Formula; Case; Method; Remark; Zn segregation energy relative to the central layer of the film, negative for favorable segregation [eV per Zn]
freestanding (001)-oriented ZrO2 thin film 6 cation layers thick, cut from the ferroelectric orthorhombic Pca2_1 phase; c as the polar axis, (1×2) cell, adsorbates: 2 OH⁻ (positive face) and 2 H⁺ (negative face), defects per 53 Å² cell: 1 Zn_Zr and 1 V_O, dopant site: outermost cation layer at the positive polar face; r2SCAN+rVV10; "this method missed its lab check; the doped film is only metastable; the doped film is only metastable with the dopants in the middle; includes a rearrangement of a face with the dopants in the middle"; -0.383
unsupported (100) nanosheet of 7 cation layers taken from cubic rock-salt MgO (Fm-3m); 3×3 cell, bare, 1 Zn_Mg per 79 Å² cell, dopants in the second cation layer; one-shot HSE06 on r2SCAN+rVV10 orbitals and geometries; the same calculation in r2SCAN+rVV10 missed its lab check; -0.041